gaseous BH2(OH), name: hydroxyborane / G0W0@ωB97X-D3(BJ)//ωB97X-D3(BJ) (remark: not checked against measurements) / binding energy of occupied level 6 counted down from the HOMO, degenerate levels counted once: 32.7 eV